DFT results

Within evGW0@r2SCAN, Sr3Ta2O8 (R-3m) is found to have a median energy of the optical transitions of 10.77 eV. Ge₂O₃ (R3̄) was studied in r2SCANh, where its median energy of the optical transitions equals 9.005 eV. Within r2SCAN, Au2GeO3 (Cc) is found to have a median energy of the optical transitions of 5.881 eV. Li4HfTi3Rh4Pb4 (P-43m) was studied in ωB97X, where its median energy of the optical transitions equals 7.652 eV. Within HSE06, SnSr₂S₃ (C2/c) is found to have a median energy of the optical transitions of 5.102 eV. Within B3LYP, Si₄As₃NO₂ (P1) is found to have a median energy of the optical transitions of 6.217 eV. Within HSE06, copper(I) tetrabromoaluminate (C2) is found to have a median energy of the optical transitions of 9.576 eV. Within MN12-SX, AlKSeS (C2) is found to have a median energy of the optical transitions of 7.234 eV. Within r2SCAN+D4, lithium tetraselenophosphate (I4̄2m) is found to have a median energy of the optical transitions of 6.617 eV. Pb2MgCdSn2Se6 (C2) was studied in r2SCANh, where its median energy of the optical transitions equals 3.365 eV. Within QSGW, cubic boron arsenide (F4̄3m) is found to have a median energy of the optical transitions of 6.437 eV. Within TASK, silica (P1) is found to have a median energy of the optical transitions of 16.81 eV. zirconia (Pnma) was studied in HSE06, where its median energy of the optical transitions equals 10.48 eV. PdSiS₃ (C2/m) was studied in HSE06, where its median energy of the optical transitions equals 6.562 eV. Cd₃Mg₂SSe₄ (Cm) was studied in r2SCAN, where its median energy of the optical transitions equals 5.982 eV. Within LDA, Ca4H3F5 (P-43m) is found to have a median energy of the optical transitions of 9.105 eV.